Crystal & Symmetry & System & Functional & Remark & Result \\
\hline
HfO2 & Pca21 & Pd migration by the interstitial mechanism, path: the lowest for long-range travel along one line, charge +2 & HSE06 & a rival form or path lies close; not checked against measurements & migration volume ΔV_m = ∂E_m/∂P 6.1 Å3; rate of change of the diffusion barrier with equibiaxial tensile strain in the (001) plane -72 meV/%; strain derivative of the migration barrier for uniaxial stress along [100] (tensile strain positive) -41 meV/% \\
dissociative attachment process e + SeF5 → F + SeF4⁻ in the gas phase & - & - & r2SCAN-D4//ωB97X-D3(BJ) & not checked against measurements & thermochemical threshold at 0 K -0.88 eV \\
TiN & Fm-3m & freestanding NW (wire axis ∥ [110], D = 1.21 nm), 36-atom Ti18N18 repeat unit & RPBE on rescaled r2SCAN geometries & this method missed its lab check on elements' work functions & WF 3.91 eV \\
gas-phase ion-pair dissociation e⁻ + GeCl3Br → GeCl2Br⁺ + Cl⁻ + e⁻ & - & - & B2GP-PLYP-D3(BJ)//ωB97X-D3(BJ) & not checked against measurements & thermochemical threshold at 0 K 8.52 eV \\
reaction Ru(CH2CHCHCH2)(PhEt)* → Ru(cyclo[C(CHCH3)CHCHCHCHCH])(CH2CHCHCH2)* + H* on Ru(0001) precovered with 0.6 PhEt per nm² & - & 1.59 nm² cell, PhEt: ethylbenzene & rev-vdW-DF2 & this method missed its lab check on clean surfaces' barriers & intrinsic activation energy of the surface step, from the adsorbed reactant 0.30 eV; E_TS relative to the gas-phase reactant -2.48 eV; change in transition-state energy from the clean surface, with both energies relative to the gas 0.44 eV \\
isolated neutral Li–Al atom pair & - & energies in the center-of-mass system, collision at zero impact parameter, lowest state found & scalar-relativistic LDA & not checked against measurements & internuclear separation at closest approach for E = 1000 eV 0.1967 Å; internuclear separation at closest approach for E = 3000 eV 0.1027 Å \\
clean Pd(111) surface with adsorbed ethanol & - & associative (non-dissociative) adsorption at 0.95 nm⁻² & r2SCAN+rVV10 & - & shortest bond from adsorbate O to surface Pd 2.30 Å; largest-magnitude change in C-O bond length on adsorption (signed) 0.022 Å; largest-magnitude change in C-H bond length on adsorption (signed) 0.014 Å \\
AlH(CH3)2Cl + TaCl4 → Al(CH3)2Cl + TaHCl4 reaction with all species adsorbed on Al-terminated Al3Ta(110) & - & - & optB88-vdW//rev-vdW-DF2 & this method puts whole depositions too far uphill; the program warned about an electronic state & surface reaction energy ΔE, each adsorbate in its own cell 0.29 eV \\
ZnTe & F-43m & Cl substituting for Te at an intrinsic stacking fault (ISF) on (111), in the q = +1 charge state & PBEsol on r2SCAN geometries & not checked against measurements & dopant segregation energy at the site closest to the fault plane, taken from the side of the polar fault with the lower dopant energy, negative values meaning segregation is favored -0.008 eV \\
molecular O2 at an interstitial site in a-InGaZnO4 with a reduced density of 5.53 g/cm³ & - & charge 0, as a triplet O2 molecule, with O bonded to no metal, and O bonded to Zn at 2.28 Å & r2SCAN & a learned potential made the glass & oxygen–oxygen bond length 1.219 Å; ω_max of the defect (harmonic, host fixed) 1479 cm⁻¹; Bader charge averaged over those O atoms -0.06 e \\
saddle point for the gas-phase WF6 + TiCl4 → WClF5 + TiCl3F ligand-exchange reaction & - & elementary reaction 2 of 2 in the spin-singlet route & ωB97X-D3(BJ) & - & d(W–F) for the bond broken by the reaction 2.05 Å; Mayer bond order of the W–F bond broken in the reaction 0.50; d(Ti–Cl) for the bond broken by the reaction 2.42 Å; Mayer bond order of the Ti–Cl bond broken in the reaction 0.64; W–Cl distance (bond formed in the reaction) 2.54 Å; Mayer bond order of the W–Cl bond formed in the reaction 0.57 \\
AlN(10-10), with one NH2 on each top Al and one H on each top N, after replacing 4.3 NH2 per nm² by F & - & removal of one surface atom as AlF3(g), surface unit cell of 0.93 nm² & HSE06//r2SCAN+rVV10 & not checked against measurements; an upper bound & ΔE_rem (minimum over sites found, any ligands supplied by the surface) 7.17 eV \\
gas-phase ion-pair dissociation e⁻ + MoOF4 → MoOF3⁺ + F⁻ + e⁻ & - & - & r2SCAN-D4//ωB97X-D3(BJ) & not checked against measurements & thermochemical threshold at 0 K 10.30 eV \\
O2* → 2 O* on CH2CHCH2-precovered Ir(111) (1.9 CH2CHCH2/nm²) & - & 1.03 nm² surface supercell & RPBE//rev-vdW-DF2 & any barrier to entering the layer is left out & E_TS relative to the gas-phase reactant -0.80 eV \\
cubic BAs & F-43m & Ru_{B} defect, defect charge +1, conc. 1E20 cm-3, temp. 300 K, relaxation-time approx., w/o free-carrier scattering & HSE06 (partly with r2SCAN force constants) + T-matrix and Boltzmann transport & the same calculation in r2SCAN missed its lab check on dopants that give free carriers; from a small supercell, whose images affect the defect strongly & 50% accumulation frequency of the lattice thermal conductivity 4.4 THz; phonon MFP at 50% thermal conductivity accumulation 200 nm \\
gas-phase reaction Ti(NEt2)4 → Ti(NHEt)(NEt2)3 + C2H4 & - & - & r2SCAN-D4//PBE0-D3(BJ) & not checked against measurements & enthalpy change of the reaction at 298 K 72.8 kJ mol⁻¹ \\
NiSi(111) surface & Pnma & outer planes as cut: Ni/Si/Ni/Ni at depths of 0.0/0.2/1.0/1.2 Å, axes: 5.2 × 3.4 × 5.6 Å & RPBE//rev-vdW-DF2 & not checked against measurements; the surface reconstructs far from this termination & γ_surf (at mid-range chemical potentials) 2.05 J m⁻² \\
gas-phase dissociative ionization e⁻ + triaz → (CH3)2CHNN + NiPr⁺ (rearranged) + 2 e⁻ & - & parent molecule: the neutral radical of the 1,3-diisopropyltriazenido ligand & ωB97M-V//ωB97X-D3(BJ) & not checked against measurements & thermochemical threshold at 0 K 8.07 eV \\
bare tungsten(110) & - & reaction [C2H6N]* + HfCl4 → Cl* + [C2H6N]HfCl3 at a full inhibitor layer of tris(dimethylamino)(methyl)silane (bound by SiMe(NMe2)3 → SiC5H15N2* + C2H6N*; 1.3 per nm²), 1.48 nm² surface unit cell & optB88-vdW//r2SCAN+rVV10 & not checked against measurements; an unconfirmed saddle & transition-state energy relative to the separated reactants 1.03 eV; activation energy from the adsorbed state 1.60 eV \\
TS of WCl5(g) + SiF(OH)(OSiH3)2(g) → W(OSiF(OSiH3)2)Cl4(g) + HCl(g) & - & doublet path; second reactant: a molecular model of a silanol beside a fluoride; surface modeled: silica & ωB97X-D3(BJ) & - & bond-breaking W···Cl distance 2.59 Å; bond order (Mayer) of the W–Cl bond undergoing cleavage 0.53; bond-breaking H···O distance 1.29 Å; bond order (Mayer) of the H–O bond undergoing cleavage 0.31; incipient W–O bond distance 1.99 Å; Mayer bond index for the forming W-O bond 0.72 \\
gaseous GaHBr2 & - & name: dibromohydridogallium & ωB97M-V without VV10//ωB97X-D3(BJ) & - & μ 1.50 D \\
amorphous SiO2 with 4.1 OH per 100 Å² of surface & - & MoO2Cl2 adsorbed on a full inhibitor layer of acetylacetone (enol) (bound by Hacac → C5H7O2* + H*; 0.7 per nm²), surface cell area 1.45 nm², p = 10 Pa & transition-state theory on HSE06-D3(BJ)//r2SCAN+rVV10 & not checked against measurements; one patch of a glass that a learned potential made; the slab has a lower form; with estimated vibrations & log10 θ_eq of the intact molecule at 400 °C, neglecting reactions -5.3 \\
Rh & Fm-3m & N-O pair (interstitial N and interstitial O), 108-site supercell, 3.20 Å apart, sharing no host neighbours, N beside 4 Rh, O beside 4 Rh & r2SCAN & not checked against measurements & E_bind (> 0 attractive, < 0 repulsive) 0.213 eV \\
non-crystalline MgSiO3 & - & one H2 molecule, at the minimum-energy site of one simulation cell, centre 2.36 Å from the closest atom of the guest-free glass, closest contact H···O = 2.32 Å & rev-vdW-DF2 on r2SCAN+rVV10 geometries & not checked against measurements; a learned potential made the glass & solution energy (relative to the free gas, negative if bound) 0.10 eV \\
an N dangling bond (backed by three Ga) near the interface of Al2SiO5 on GaN(0001) & - & 1.1 Å into the GaN from interface 2, the N face, (000-1), of GaN against Al2SiO5, total charge 0, reaction: among the atoms of N• + H2, a step that breaks N-H and forms N-H & r2SCAN+rVV10 & one path at one site in one model; not checked against measurements & E_IS − E(DB⁰) − E(H2, gas) 0.08 eV; energy of the reaction-path end point relative to the neutral dangling bond and H2 at infinite separation 0.08 eV; reaction energy ΔE_r with non-interacting reactants and non-interacting products -0.17 eV \\
disordered RuO2 layer on Ru(0001), with 3.8 OH per nm² (a model of ruthenium's native oxide) & - & acetylacetone (enol) adsorbed, surface cell area 1.57 nm², p = 10 Pa & transition-state theory on rev-vdW-DF2//r2SCAN+rVV10 & not checked against measurements; its electronic state is in doubt; one patch of a glass that a learned potential made & log10 θ_eq of the intact molecule at 250 °C, neglecting reactions -6.2 \\
CuAu-I ordered InGaAs2 & P-4m2 & W on Ga's site, an ordered alloy, in its lowest form at each charge & HSE06 & not checked against measurements & lowest principal value of the defect elastic dipole, q = +1, Fermi energy at the valence-band maximum (expansion positive) -0.4 eV; intermediate principal component of the defect elastic dipole in charge state +1, Fermi energy at the valence-band maximum, positive for a defect that expands the host 2.7 eV; highest principal component of the elastic dipole tensor, P_max (charge state +1, Fermi level at the valence band maximum, positive for expansion of the host) 2.7 eV \\
NH2/NH-terminated β-Si3N4(0001) (6.0 NH2/nm², 6.0 NH/nm²) & - & etch step (*N)2(*NH)SiF + HF(g) → (*N)2SiF2···*NH2 (HF adding across the Si-N back bond (to *NH); biaxially strained by -4%), 1.38 nm² supercell & transition-state theory on HSE06-D3(BJ)//r2SCAN+rVV10 & r2SCAN+rVV10 missed its lab check on barriers; a lower path may exist & log10 of the forward rate per vacant site (s⁻¹) from the gas at a reactant partial pressure of 1 Torr and 25 °C -15.9; log10 of the forward rate per vacant site (s⁻¹) from the gas at a reactant partial pressure of 1 Torr and 250 °C -8.1; log10 of the forward rate per vacant site (s⁻¹) from the gas at a reactant partial pressure of 1 Torr and 600 °C -3.9; log10 of the forward rate constant (s⁻¹) at 25 °C, starting from the adsorbed reactant -13.3; log10 of the forward rate constant (s⁻¹) at 250 °C, starting from the adsorbed reactant -2.6; log10 of the forward rate constant (s⁻¹) at 600 °C, starting from the adsorbed reactant 3.1 \\
amorphous indium gallium zinc oxide with an atomic ratio of In:Ga:Zn = 1:2:1 & - & O atom (of those within 4 Å) whose 1s level changes most at an O vacancy holding one H (charge +1) & r2SCAN ΔSCF & not checked against measurements; a learned potential made the glass; some sites include a lasting rearrangement of the glass & intersite spread in the chemical shift of the O 1s photoelectron binding energy (1σ, 12 sites) 0.34 eV \\
antiparallel bilayer HfSe2 halfway between the AbC AcB and AbC BaC stackings & - & 4 GPa out-of-plane compression, bottom-to-top site notation, anions capitalized & LDA & not checked against measurements & energy (enthalpy) with respect to AbC AcB stacking 35.18 meV per unit cell; interlayer distance between facing atomic planes 2.738 Å \\
gas-phase dissociation TaCl5(thf) → TaCl5 + THF & - & thf: tetrahydrofuran & ωB97M-V//ωB97X-D3(BJ) & not checked against measurements & dissociation energy at 0 K 1.16 eV \\
Pca2₁ ZrO2 with Al on 6.25% and W on 3.12% of the cation sites & - & fully relaxed Zr29Al2WO64 supercell, one special quasi-random structure & HSE06 & not checked against measurements & calculated E_gap (counting any defect levels) 4.31 eV \\